Computed values

Pbcn-phase HfO2 with Be substituting 3.12% of the cations, compensated by O vacancies at 1.56% of O sites (coherent with the (111) plane of the polar phase at +2% biaxial strain, in its own most stable orientation, one SQS supercell (Hf31BeO63)) was studied in HSE06 on r2SCAN+rVV10 geometries (remark: not checked against measurements), where its shift of the highest occupied level from its position in the polar Pca2_1 film, using anion alignment equals -0.20 eV and its CBM relative to the polar Pca21 film's CBM, anion-aligned equals 0.01 eV.

polar orthorhombic (Pca21) ZrO2 with Ga on 6.25% of the cation sites and compensating vacancies on 1.56% of the O sites (clamped to the polar phase's (001) plane at +1% biaxial strain, in its own lowest orientation, one quasi-random Zr30Ga2O63 cell) was studied in HSE06 on r2SCAN+rVV10 geometries (remark: not checked against measurements), where its shift of the highest occupied level from its position in the polar Pca2_1 film, using anion alignment equals -0.01 eV and its CBM relative to the polar Pca21 film's CBM, anion-aligned equals 0.02 eV.

the polar Pca2₁ phase of ZrO2 with 6.25 cat.% La and compensating vacancies on 1.56% of O sites (coherent with the (111) plane of the polar phase at +2% biaxial strain, in its own most stable orientation, one SQS supercell (Zr30La2O63)) was studied in HSE06 on r2SCAN+rVV10 geometries (remark: not checked against measurements), where its shift of the highest occupied level from its position in the polar Pca2_1 film, using anion alignment equals 0.00 eV and its CBM relative to the polar Pca21 film's CBM, anion-aligned equals 0.00 eV.

Within HSE06 on r2SCAN+rVV10 geometries, antipolar orthorhombic Pbca Hf0.5Zr0.5O2 with a magnesium cation fraction of 6.25% and a compensating oxygen-vacancy concentration of 3.12% of O sites (coherent with the (111) plane of the polar phase at +2% biaxial strain, in its own most stable orientation, one SQS supercell (Hf15Zr15Mg2O62)) (remark: not checked against measurements) is found to have a shift of the highest occupied level from its position in the polar Pca2_1 film, using anion alignment of -0.03 eV and a CBM relative to the polar Pca21 film's CBM, anion-aligned of -0.23 eV.

Within HSE06 on r2SCAN+rVV10 geometries, antipolar orthorhombic (Pbca) Hf0.5Zr0.5O2 with Gd on 12.5% of the cation sites and compensating vacancies on 3.12% of the O sites (clamped to the polar phase's (111) plane at 0% biaxial strain, in its own lowest orientation, one quasi-random Hf14Zr14Gd4O62 cell) (remark: not checked against measurements; 4f levels left out) is found to have a shift of the highest occupied level from its position in the polar Pca2_1 film, using anion alignment of -0.06 eV and a CBM relative to the polar Pca21 film's CBM, anion-aligned of -0.03 eV.

Within HSE06 on r2SCAN+rVV10 geometries, monoclinic ZrO2 (P21/c) alloyed with Ce at 12.5% of the metal sites (coherent with the (001) plane of the polar phase at -2% biaxial strain, in its own most stable orientation, one SQS supercell (Zr28Ce4O64)) (remark: not checked against measurements; the monoclinic phase is strongly distorted) is found to have a shift of the highest occupied level from its position in the polar Pca2_1 film, using anion alignment of -0.18 eV and a CBM relative to the polar Pca21 film's CBM, anion-aligned of -0.01 eV.

Within HSE06 on r2SCAN+rVV10 geometries, polar orthorhombic (Pca21) HfO2 with Mg on 6.25% of the cation sites and compensating vacancies on 3.12% of the O sites (clamped to the polar phase's (111) plane at -2% biaxial strain, in its own lowest orientation, one quasi-random Hf30Mg2O62 cell) (remark: not checked against measurements) is found to have a shift of the highest occupied level from its position in the polar Pca2_1 film, using anion alignment of 0.00 eV and a CBM relative to the polar Pca21 film's CBM, anion-aligned of 0.00 eV.

Within HSE06 on r2SCAN+rVV10 geometries, antipolar orthorhombic (Pbca) ZrO2 (clamped to the polar phase's (011) plane at -1% biaxial strain, in its own lowest orientation) (remark: not checked against measurements) is found to have a shift of the highest occupied level from its position in the polar Pca2_1 film, using anion alignment of -0.14 eV and a CBM relative to the polar Pca21 film's CBM, anion-aligned of -0.18 eV.

Within HSE06 on r2SCAN+rVV10 geometries, monoclinic ZrO2 (P21/c) missing 3.12% of its O atoms, with the resulting vacancies uncompensated (pseudomorphic to the polar phase's (111) plane biaxially strained by 0%, adopting its own minimum-energy orientation, Zr32O62 cell) (remark: not checked against measurements; the monoclinic phase is strongly distorted) is found to have a shift of the highest occupied level from its position in the polar Pca2_1 film, using anion alignment of 0.50 eV and a CBM relative to the polar Pca21 film's CBM, anion-aligned of 0.07 eV.

orthorhombic (oIII, Pca2_1) Hf0.5Zr0.5O2 with 3.12% of its oxygen sites left vacant without charge compensation (coherent with the (111) plane of the polar phase at +2% biaxial strain, in its own most stable orientation, one SQS supercell (Hf16Zr16O62)) was studied in HSE06 on r2SCAN+rVV10 geometries (remark: not checked against measurements), where its shift of the highest occupied level from its position in the polar Pca2_1 film, using anion alignment equals 0.00 eV and its CBM relative to the polar Pca21 film's CBM, anion-aligned equals 0.00 eV.

Within HSE06 on r2SCAN+rVV10 geometries, the polar Pca2₁ phase of HfO2 doped with N on 3.12% of anion sites and compensated by vacancies on 1.56% of O sites (pseudomorphic to the polar phase's (001) plane biaxially strained by -2%, adopting its own minimum-energy orientation, Hf32O61N2 cell) (remark: not checked against measurements) is found to have a shift of the highest occupied level from its position in the polar Pca2_1 film, using anion alignment of -0.04 eV and a CBM relative to the polar Pca21 film's CBM, anion-aligned of -0.03 eV.

Within HSE06 on r2SCAN+rVV10 geometries, antipolar orthorhombic Pbca Hf0.5Zr0.5O2 with a beryllium cation fraction of 3.12% and a compensating oxygen-vacancy concentration of 1.56% of O sites (coherent with the (111) plane of the polar phase at -2% biaxial strain, in its own most stable orientation, one SQS supercell (Zr16Hf15BeO63)) (remark: not checked against measurements) is found to have a shift of the highest occupied level from its position in the polar Pca2_1 film, using anion alignment of 0.04 eV and a CBM relative to the polar Pca21 film's CBM, anion-aligned of 0.02 eV.

tetragonal (P42/nmc) HfO2 with Nd on 6.25% of the cation sites and compensating vacancies on 1.56% of the O sites (clamped to the polar phase's (001) plane at -2% biaxial strain, in its own lowest orientation, one quasi-random Hf30Nd2O63 cell) was studied in HSE06 on r2SCAN+rVV10 geometries (remark: not checked against measurements; the tetragonal cell is distorted, and is tetragonal only on average; 4f levels left out), where its shift of the highest occupied level from its position in the polar Pca2_1 film, using anion alignment equals -0.04 eV and its CBM relative to the polar Pca21 film's CBM, anion-aligned equals 0.93 eV.

the polar Pca2₁ phase of Hf0.5Zr0.5O2 with 3.12 cat.% Ba and compensating vacancies on 1.56% of O sites (coherent with the (111) plane of the polar phase at +2% biaxial strain, in its own most stable orientation, one SQS supercell (Zr16Hf15BaO63)) was studied in HSE06 on r2SCAN+rVV10 geometries (remark: not checked against measurements), where its shift of the highest occupied level from its position in the polar Pca2_1 film, using anion alignment equals 0.00 eV and its CBM relative to the polar Pca21 film's CBM, anion-aligned equals 0.00 eV.

antipolar orthorhombic Pbca HfO2 with a gadolinium cation fraction of 12.5% and a compensating oxygen-vacancy concentration of 3.12% of O sites (coherent with the (111) plane of the polar phase at +2% biaxial strain, in its own most stable orientation, one SQS supercell (Hf28Gd4O62)) was studied in HSE06 on r2SCAN+rVV10 geometries (remark: not checked against measurements; 4f levels left out), where its shift of the highest occupied level from its position in the polar Pca2_1 film, using anion alignment equals -0.07 eV and its CBM relative to the polar Pca21 film's CBM, anion-aligned equals 0.20 eV.